First-principles data

When lanthanum diffusion along the Σ11 (113)[1-10] symmetric tilt grain boundary in face-centered cubic rhodium is calculated with r2SCAN (remark: this method missed its lab check), the E_seg relative to the most stable bulk Rh site (negative = bound) is -1.76 eV. We ran RPBE on Ru diffusion along the coincidence interface between Rh (111) and the Al-terminated (0001) face of α-Al2O3 (matched at 3:1 surface cells, rotated by 30°, Al2O3 strained by -2.2% and -2.2%) (remark: the same calculation in r2SCAN missed its lab check; an idealized interface; not relaxed in its magnetic state; the cell's two interfaces act on each other across the thin layer) and found that its E_seg relative to the most stable bulk Rh site (negative = bound) is -0.10 eV.